Computed values

DFT (PBEsol) run on Co6Ti2B (Fm-3m), (111)-oriented surface, t_film = 4.2 Å finished: E_surf = 2.9 J m-2
DFT (PBEsol) run on WTa2N3 (P-6m2), (11-20)-oriented surface, t_film = 4.4 Å finished: E_surf = 3.0 J m-2
hybrid DFT (HSE06) run on PbGe2F6 (C2/m), (010) surface, 13.9 Å film (remark: doubtful: it includes the strain energy of another functional's geometry) finished: E_surf = 0.0 J m-2
HSEsol run on Mo6W3NbTa2 (Immm), (001)-oriented surface, t_film = 20.1 Å (remark: doubtful: it includes the strain energy of another functional's geometry) finished: E_surf = 3.5 J m-2
DFT (PBEsol) run on W3Zr3N4 (C2), (100)-oriented surface, t_film = 7.8 Å finished: E_surf = 2.2 J m-2
hybrid DFT (HSE06) run on La2CoPtGe4 (Amm2), (110) surface, 4.6 Å film (remark: doubtful: it includes the strain energy of another functional's geometry) finished: E_surf = 1.3 J m-2
DFT (PBEsol) run on Ba2Pb (Pnma), (001) surface, 10.6 Å film finished: E_surf = 0.6 J m-2
MACE-MPA-0 (machine-learned potential) run on CaMgAl (P-62m), (10-10) surface, 13.5 Å film finished: E_surf = 0.8 J m-2
DFT (r2SCAN) run on Zn3Au2Nb (P4/mmm), (110)-oriented surface, t_film = 8.1 Å finished: E_surf = 1.3 J m-2
r2SCAN+rVV10 run on IrFe7 (I4/mmm), (100)-oriented surface, t_film = 6.0 Å (remark: doubtful: it includes the strain energy of another functional's geometry) finished: E_surf = 2.9 J m-2
hybrid DFT (HSE06) run on In2Ti6O (P-3m1), (10-10)-oriented surface, t_film = 10.2 Å (remark: doubtful: it includes the strain energy of another functional's geometry) finished: E_surf = 1.8 J m-2
MACE-MPA-0 (machine-learned potential) run on AlAuTa2 (P4mm), (110)-oriented surface, t_film = 6.0 Å finished: E_surf = 1.8 J m-2
DFT (r2SCAN) run on Ti2WRh (P4/mmm), (110) surface, 8.7 Å film finished: E_surf = 2.6 J m-2
r2SCAN+D3(BJ) run on CuSr2Ge2O7 (P-421m), (100)-oriented surface, t_film = 8.3 Å finished: E_surf = 1.8 J m-2
PET-OMat-S (machine-learned potential) run on MoN2 (molybdenum dinitride) (P-6m2), (11-20)-oriented surface, t_film = 14.4 Å finished: E_surf = 2.5 J m-2
DFT (r2SCAN) run on Zr3C2O (C2/m), (010)-oriented surface, t_film = 14.7 Å finished: E_surf = 2.4 J m-2
DFT (r2SCAN) run on Ti3S (Cmcm), (010)-oriented surface, t_film = 9.2 Å finished: E_surf = 2.2 J m-2
MS-B86bl run on Ag2Te3 (Immm), (001)-oriented surface, t_film = 9.9 Å (remark: doubtful: it includes the strain energy of another functional's geometry) finished: E_surf = 0.1 J m-2
r2SCAN+SOC run on W2NbTa (Fm-3m), (110)-oriented surface, t_film = 6.8 Å finished: E_surf = 3.1 J m-2
PET-MAD-S 1.6 (machine-learned potential) run on Pd2HfP2 (P-3m1), (11-20)-oriented surface, t_film = 3.9 Å finished: E_surf = 1.2 J m-2
DFT (PBEsol) run on Ruddlesden-Popper Ba2SnO4 (I4/mmm), (100) surface, 4.2 Å film finished: E_surf = 0.8 J m-2
DFT (r2SCAN) run on Pt5Ti3 (P4/mmm), (110)-oriented surface, t_film = 9.3 Å finished: E_surf = 1.6 J m-2
hybrid DFT (HSE06) run on epsilon-dititanium nitride, (101)-oriented surface, t_film = 5.1 Å (remark: doubtful: it includes the strain energy of another functional's geometry) finished: E_surf = 2.7 J m-2
DFT (r2SCAN) run on BiAlS2 (R-3m), (11-20)-oriented surface, t_film = 7.0 Å finished: E_surf = 0.3 J m-2